r2SCAN predicts that the Ag3SiTe4 (110) surface in Pmn2_1 (11.3 Å film) has a density of states within about 0.2 eV of the Fermi level of 0.573 states/eV per atom.

PBEsol predicts that the (100) surface of HfFeNiSi2 in I-4m2 (7.4 Å film) has a density of states within about 0.2 eV of the Fermi level of 0.841 states/eV per atom, a spin polarisation near the Fermi level of 11.38 % and a largest spin moment on one atom of 0.942 μB.

r2SCAN gives the Ti5PtZn2 (100) surface in I4/mmm (3.8 Å film) a density of states within about 0.2 eV of the Fermi level of 1.607 states/eV per atom.

HSE06 predicts that the Ru3Ga2Al (100) surface in Cmmm (6.3 Å film) has a density of states within about 0.2 eV of the Fermi level of 0.568 states/eV per atom.

r2SCAN+rVV10 gives TiVAl2 in P4/mmm a density of states within about 0.2 eV of the Fermi level of 0.620 states/eV per atom and a mean Fermi velocity of 3.590 10⁵ m/s.

PBEsol predicts that the Rh2Co5 (11-20) surface in R-3m (5.1 Å film) has a density of states within about 0.2 eV of the Fermi level of 1.225 states/eV per atom, a spin polarisation near the Fermi level of -44.59 % and a largest spin moment on one atom of 1.978 μB.

PBEsol gives the (100) surface of Hf5N4 in I4/m (10.6 Å film) a density of states within about 0.2 eV of the Fermi level of 0.482 states/eV per atom.

PBEsol predicts that the (100) surface of LaIrGa3 in I4mm (8.6 Å film) (remark: doubtful) has a density of states within about 0.2 eV of the Fermi level of 0.546 states/eV per atom.

r2SCAN gives ordered Hf0.5Ti0.5Ge2 in Amm2 a density of states within about 0.2 eV of the Fermi level of 0.293 states/eV per atom.

r2SCAN gives the Mg3MoN3 (001) surface in Cmcm (6.7 Å film) a density of states within about 0.2 eV of the Fermi level of 0.237 states/eV per atom.

r2SCAN predicts that the Ta2BP (11-20) surface in P6_3/mmc (6.6 Å film) has a density of states within about 0.2 eV of the Fermi level of 0.500 states/eV per atom.

r2SCAN gives MoRu4Al3 in I4/mmm a density of states within about 0.2 eV of the Fermi level of 0.353 states/eV per atom.

AM05 predicts that the Ti3In3Al2 (10-10) surface in P-62m (12.8 Å film) has a density of states within about 0.2 eV of the Fermi level of 0.746 states/eV per atom.

PBEsol predicts that the (001) surface of In5PAs4 in I4/mmm (14.0 Å film) has a density of states within about 0.2 eV of the Fermi level of 0.568 states/eV per atom.

AM05 gives a (100) film of Zr2Ge (about 10 Å thick, with Hf for the outermost Zr) a density of states within about 0.2 eV of the Fermi level of 1.065 states/eV per atom.

LDA gives the (100) surface of Ag8Sb in I4/mmm (13.0 Å film) a density of states within about 0.2 eV of the Fermi level of 0.341 states/eV per atom.